Simulation summary

We ran PBEsol on Be3HgS3Se in R3m, No. 160 (uniaxially strained by -2% along [11-20]) (remark: doubtful) and found that its static dielectric constant is 11.

When Cs3AsS3 in R3m is calculated with r2SCAN, the static dielectric constant is 9.

When Rb3KH4 in Pm-3m is calculated with r2SCAN, the static dielectric constant is 8.

We ran r2SCAN on PbMgF6 in R-3, No. 148 and found that its static dielectric constant is 6.

We ran PBEsol on Al2TeSe4 in I4/m, No. 87 and found that its static dielectric constant is 17.

We ran r2SCAN on Bi2RaO6 in P-31m, No. 162 and found that its static dielectric constant is 11.

We ran r2SCAN on Ba2MgCdZn2Se6 in C2/m and found that its static dielectric constant is 15.

When NaCl (common salt) is calculated with PBEsol, the static dielectric constant is 6. In the lab, it shows a static permittivity of 6.2 (rock salt, 298 K).

When AlKRbF5 in Pmmm, No. 47 (under +4.5% shear between [010] and [100]) is calculated with r2SCAN, the static dielectric constant is 5.

When TlLiRb2Cl6 in Fm-3m, No. 225 is calculated with r2SCAN+D4, the static dielectric constant is 13.

When BSiPN4 in R3, No. 146 ((10-10) in-plane biaxial strain of +3%) is calculated with r2SCAN+D4, the static dielectric constant is 6.

We ran PBEsol on Al4InSbAs4 in Imm2, No. 44 (remark: doubtful) and found that its static dielectric constant is 13.

We ran PBEsol on Bi2Sb4O8S in P-1, No. 2 and found that its static dielectric constant is 37.

We ran PBEsol on CaSrNI in P-3m1, No. 164 and found that its static dielectric constant is 16.

We ran PBEsol on Al3In2N5 in R3m, No. 160 (under an applied pressure of 5 GPa) (remark: doubtful) and found that its static dielectric constant is 10.

When Si2S3O in C2 is calculated with GAM, the static dielectric constant is 6.